Computed values

## Sr3P14 (space group No. 14)
DFT (r2SCAN) results
single-crystal elastic constant C11: 51.0 GPa
single-crystal elastic constant C12: 17.5 GPa
single-crystal elastic constant C13: 15.6 GPa
single-crystal elastic constant C22: 47.1 GPa
single-crystal elastic constant C23: 16.0 GPa
single-crystal elastic constant C33: 32.3 GPa